DFT results

Compound & Case & Method & Remark & Result \\
\hline
180° domain wall on the (100) plane of Pca2_1 HfO$_2$ & with the tetragonal pattern reversed and the polar layers in register, strained across the polar axis by 0% along a and +1.5% along b & r2SCAN+rVV10 & not checked against measurements & wall energy 301.7 mJ/m²; barrier for the whole wall to move one step (with oxygen crossing the cation plane) 19.1 mJ/m²; field that removes the barrier for the whole wall to move at 0 K (with oxygen crossing the cation plane) 2.5 MV/cm; change in polarization across the wall (with oxygen crossing the cation plane) 136.8 μC/cm²; expansion across the wall -5 pm \\
the 180° domain wall on (10-10) in wurtzite InN & the zigzag inversion boundary IDB*, at -4% biaxial strain across the polar axis & LDA on r2SCAN+rVV10 geometries & not checked against measurements; one structure has almost no gap & wall energy 278.6 mJ/m²; barrier for the whole wall to move one step 600.7 mJ/m² \\
the 180° domain wall on (010) in polar orthorhombic (Pca21) Hf0.5Zr0.5O2 & with the tetragonal pattern reversed and the polar layers in register, which is locally Pbca, cations ordered in planes that alternate along c & RPA@r2SCAN on r2SCAN+rVV10 geometries & not checked against measurements; in a short cell, with convergence untested & wall energy -33 mJ/m²; barrier for the whole wall to move one step (with oxygen staying in its cation tetrahedron) 524.0 mJ/m² \\
180° domain wall on the (10-10) plane in wurtzite Al$_{0.833}$Sc$_{0.083}$Y$_{0.083}$N & IDB* zigzag inversion boundary, a single random decoration of 216 lattice sites & HSE06 on r2SCAN+rVV10 geometries & not checked against measurements & wall energy 185 mJ/m²; mean barrier for the wall to move one step, held flat 485 mJ/m² \\
180° domain wall on the (31-40) plane in wurtzite LiI & IDB* wall with one kink per 3.5 unit cells, moving by kink propagation, +3% biaxial strain in the basal plane & DFT-r2SCAN & not checked against measurements & wall energy 18.2 mJ/m²; barrier for the whole wall to move one step 10.3 mJ/m²; change in polarization across the wall 39.3 μC/cm² \\
(100)-oriented 180° domain wall in tetragonal PbTiO$_3$ & held at its room-temperature lattice & DFT-r2SCAN & not checked against measurements & wall energy 191.3 mJ/m²; barrier for the whole wall to move one step 98.1 mJ/m²; change in polarization across the wall 185.2 μC/cm² \\
the 180° domain wall on (010) in polar orthorhombic (Pca21) ZrO2 & with the tetragonal pattern reversed and the polar layers in register, which is locally Pbca, at +2% biaxial strain across the polar axis & LDA on r2SCAN+rVV10 geometries & not checked against measurements & wall energy 0.7 mJ/m²; barrier for the whole wall to move one step (with oxygen crossing the cation plane) 203.1 mJ/m² \\
180° domain wall on the (10-10) plane in wurtzite ZnO & IDB* (zigzag) inversion domain wall, biaxial strain +4% normal to the polar axis & LDA on r2SCAN+rVV10 geometries & not checked against measurements & wall energy 137.1 mJ/m²; barrier for the whole wall to move one step 130.0 mJ/m² \\
180° domain wall on the (10-10) plane in wurtzite Al$_{0.417}$Ga$_{0.583}$N & IDB* zigzag inversion boundary, a single random decoration of 216 lattice sites & PBEsol on r2SCAN+rVV10 geometries & not checked against measurements & wall energy 300 mJ/m²; mean barrier for the wall to move one step, held flat 525 mJ/m² \\
(100)-oriented 180° domain wall in tetragonal BaTiO$_3$ & with a and b clamped to SrTiO3 & HSE06 on r2SCAN+rVV10 geometries & not checked against measurements & wall energy 19.4 mJ/m² \\
180° domain wall on the (10-10) plane in wurtzite AlN & IDB* (zigzag) inversion domain wall, biaxial strain -4% normal to the polar axis & DFT-r2SCAN & not checked against measurements & wall energy 287.1 mJ/m²; barrier for the whole wall to move one step 813.8 mJ/m²; change in polarization across the wall 309.0 μC/cm² \\
180° domain wall on the (10-10) plane in wurtzite BN & IDB* wall with zigzag geometry & DFT-r2SCAN & not checked against measurements & wall energy 812.7 mJ/m²; change in polarization across the wall 425.5 μC/cm² \\
180° domain wall on the (21-30) plane in wurtzite MgTe & IDB* wall with one kink per 2.5 unit cells, moving by kink propagation, -3% biaxial strain in the basal plane & DFT-r2SCAN & not checked against measurements & wall energy 97.4 mJ/m²; barrier for the whole wall to move one step 70.2 mJ/m²; change in polarization across the wall 95.0 μC/cm² \\
180° domain wall on the (11-20) plane in wurtzite Al$_{0.958}$B$_{0.042}$N & (11-20) armchair IDB, one 240-site random-alloy cell & r2SCAN+rVV10 & not checked against measurements & wall energy 310 mJ/m²; mean barrier for the wall to move one step, held flat 285 mJ/m² \\
180° domain wall on the (21-30) plane in wurtzite Al$_{0.333}$Ga$_{0.667}$N & IDB* wall with one kink per 2.5 unit cells, moving by kink propagation, one random alloy configuration with 216 sites & LDA on r2SCAN+rVV10 geometries & not checked against measurements & wall energy 368 mJ/m² \\
180° domain wall on the (010) plane of Pca2_1 Hf$_{0.75}$Zr$_{0.25}$O$_2$ & with the tetragonal pattern reversed and the polar layers in register, which is locally Pbca, cations ordered with one Zr in each 12-atom cell & LDA on r2SCAN+rVV10 geometries & not checked against measurements & wall energy -36 mJ/m²; barrier for the whole wall to move one step (with oxygen crossing the cation plane) 248.0 mJ/m² \\
(11-20) 180° domain boundary of R3c LiTaO$_3$ & the Y wall & DFT-r2SCAN & not checked against measurements & wall energy 82.6 mJ/m²; barrier for the whole wall to move one step 23.7 mJ/m²; change in polarization across the wall 121.7 μC/cm² \\
180° domain wall on the (10-10) plane in wurtzite Al$_{0.833}$Gd$_{0.167}$N & IDB* zigzag inversion boundary, a single random decoration of 216 lattice sites & r2SCAN+rVV10 & not checked against measurements & wall energy 194 mJ/m²; mean barrier for the wall to move one step, held flat 508 mJ/m² \\
180° domain wall on the (21-30) plane in wurtzite Al$_{0.167}$Ga$_{0.833}$N & IDB* wall with one kink per 2.5 unit cells, moving by kink propagation, one random alloy configuration with 216 sites & r2SCAN+rVV10 & not checked against measurements & wall energy 388 mJ/m² \\
180° domain wall on the (110) plane of Pca2_1 Zr$_{0.75}$Hf$_{0.25}$O$_2$ & with the tetragonal pattern reversed and the polar layers in register, cations ordered with one Hf in each 12-atom cell & r2SCAN+rVV10 & not checked against measurements & wall energy 151.6 mJ/m²; barrier for the whole wall to move one step (with oxygen crossing the cation plane) 57.1 mJ/m²; field that removes the barrier for the whole wall to move at 0 K (with oxygen crossing the cation plane) 3.8 MV/cm; change in polarization across the wall (with oxygen crossing the cation plane) 133.5 μC/cm²; expansion across the wall -7 pm \\
180° domain wall on the (10-10) plane in wurtzite Al$_{0.926}$Sc$_{0.037}$B$_{0.037}$N & IDB* zigzag inversion boundary, a single random decoration of 216 lattice sites & r2SCAN+rVV10 & not checked against measurements & wall energy 242 mJ/m²; mean barrier for the wall to move one step, held flat 522 mJ/m² \\
the 180° domain wall on (010) in polar orthorhombic (Pca21) Hf0.875Ce0.125O2 & with the tetragonal pattern reversed and the polar layers in register, which is locally Pbca, one random arrangement of 168 sites & LDA on r2SCAN+rVV10 geometries & not checked against measurements & wall energy -42 mJ/m²; mean barrier for the wall to move one step, held flat (with oxygen crossing the cation plane) 297 mJ/m² \\
180° domain wall on the (10-10) plane in wurtzite Al$_{0.667}$Mg$_{0.167}$Zr$_{0.167}$N & IDB* zigzag inversion boundary, a single random decoration of 216 lattice sites & r2SCAN on r2SCAN+rVV10 geometries & not checked against measurements & wall energy 164 mJ/m²; mean barrier for the wall to move one step, held flat 307 mJ/m² \\
the 180° domain wall on (31-40) in wurtzite GaN & an IDB* with a kink every 3½ cells, whose step moves those kinks, at -1% biaxial strain across the polar axis & r2SCAN+rVV10 & not checked against measurements & wall energy 404.5 mJ/m²; barrier for the whole wall to move one step 166.8 mJ/m²; field that removes the barrier for the whole wall to move at 0 K 28 MV/cm; change in polarization across the wall 276.6 μC/cm² \\